Calculated properties

## wurtzite-phase Al0.67Sc0.33N (0001) layer between two grounded Ti-terminated TiN (111) contacts, 8 cation planes thick, ordered alloy with zigzag chains of the rarer cation, rock-salt TiN strained to fit the film, single domain, with Si in place of all the outermost cations at its top interface, polarized toward the top interface, planes counted from the interface that the polarization points away from
r2SCAN+rVV10 results
remark: not checked against measurements; the electrode is strained by up to 5.6%
mean net Bader charge on the cations of cation layer 1: 2.15 e
mean net Bader charge on the cations of cation layer 2: 2.23 e
mean net Bader charge on the cations of cation layer 3: 2.23 e
mean net Bader charge on the cations of cation layer 4: 2.22 e
mean net Bader charge on the cations of cation layer 5: 2.22 e
mean net Bader charge on the cations of cation layer 6: 2.23 e

## reaction HI* → H* + I* on Ru(0001) precovered with 1.9 (MeCp) per nm², simulation cell of 1.59 nm² in the surface plane
r2SCAN+rVV10//rev-vdW-DF2 results
remark: the same calculation in rev-vdW-DF2 missed its lab check on clean surfaces' barriers
activation energy (Ea) relative to the adsorbed reactant state: 0.23 eV
Ea,rev (from separately adsorbed products): 2.88 eV

## splitting of the silicon model compound Si(OH)3-SiH2F at the Si-Si bond by the F⁻ anion in water, 3 additional explicit H₂O, etchant at 1 mol L⁻¹, associative reaction path
ωB97M-V/SMD//B3LYP-D4 results
remark: this method missed its lab check
activation free energy at 25 °C (largest rise from the reactants or any earlier minimum): 43.9 kJ mol⁻¹
per-bond log10 TST rate (rate in s⁻¹) for 1 M etchant at T = 25 °C: 5.1
decimal logarithm of the second-order Eyring rate coefficient per bond in dm³ mol⁻¹ s⁻¹ at 25 °C and infinite dilution: 5.1

## h-BN (P63/mmc, hexagonal), (V_B + C_B) complex, experimental lattice parameters, charge state 0, Cs symmetry
RPBE results
d_min(C–N) at the defect: 1.312 Å

## gaseous SbI3, name: antimony triiodide
binary-encounter-Bethe (BEB) theory on G0W0 levels//ωB97X-D3(BJ) results
remark: not checked against measurements
total electron ionization cross section at 70 eV: 21.1 Å²
total electron ionization cross section at 100 eV: 19.0 Å²
total electron ionization cross section at 200 eV: 13.5 Å²
total electron ionization cross section at 500 eV: 7.28 Å²
total electron ionization cross section at 1000 eV: 4.26 Å²

## reaction Cu(cod)* → Cu(cyclo[CH2CH2CHCHCH2CHCHCH])* + H* on Al/Cu-terminated η2-CuAl(001) (axes b < c < a), cod: 1,5-cyclooctadiene
harmonic transition-state theory on rev-vdW-DF2 results
remark: this method missed its lab check on barriers; the barrier may be too low, as DFT didn't follow the whole path
log10 of the forward rate coefficient in s⁻¹ at 200 °C: 3.0
log10 of the forward rate coefficient in s⁻¹ at 300 °C: 4.8
log10 of the forward rate coefficient in s⁻¹ at 400 °C: 6.1
common logarithm of the rate constant of the back reaction in s⁻¹ per site, at 300 °C and unit coverages: 6.9

## alpha-quartz SiO2 (P3221), Mg on Si's site next to P on Si's site, net spin 0 μB at charge +1 and 1 μB at charge 0, in a metastable form at charge 0
hybrid DFT (HSE06) results
remark: it has rearranged away from the named sites; a lower electronic state was found; one vibration describes it poorly; such barriers missed their lab check, and real ones can be far lower
classical barrier to hole trapping by the defect in charge state 0, from configuration-coordinate curves: 0.67 eV

## Al8SbAs7 (F-43m), interstitial W, an ordered alloy
DD-RSH-CAM results
remark: a lower state may be missing; this method missed its lab check on levels
ZPL (h⁺ capture at q = 0): 1.08 eV
relaxation energy E_rel (hole capture, initial charge 0): 0.14 eV
mean phonon energy of the q → q + 1 hole-capture transition with q = 0: 40 meV
lower bound on the Huang–Rhys factor S for hole capture in charge state 0: 3.7
classical barrier height Eb for nonradiative h⁺ capture at q = 0: 1.50 eV
luminescence peak if a centre of charge 0 captures a hole radiatively: 0.93 eV